{"formula": "La2PdSi", "sg": "Amm2", "xc": "N12", "formation energy per atom [eV atom⁻¹]": -0.80}
{"formula": "CdPbBi2", "sg": "I-42d", "xc": "PET-OMAD-S (machine-learned potential)", "formation energy per atom [eV atom⁻¹]": 0.18}